Computed values

O5 V1 Y2 (P212121, no. 19)
functional: DFT-HSE06
calculated minimum direct energy gap: 2.88 eV